monoclinic Cs₃La₂NpS₆ [C2/m, no. 12]
functional: r2SCAN+rVV10
Np 5f PDOS per atom integrated over occupied states: 4.2
neptunium 5f band centre (filled states only, valence band top at zero): -0.24 eV
S 3p PDOS per atom integrated over occupied states: 4.9
sulfur 3p band centre (filled states only, valence band top at zero): -2.57 eV

tetragonal Ba₂CaAg₂ [P4/mbm, no. 127]
functional: r2SCAN
Ba 5p PDOS per atom integrated over occupied states: 6.0
normalized first moment of the occupied Ba 5p projected density of states about E_F: -14.36 eV
Ag 4d PDOS per atom integrated over occupied states: 9.9
normalized first moment of the occupied Ag 4d projected density of states about E_F: -4.98 eV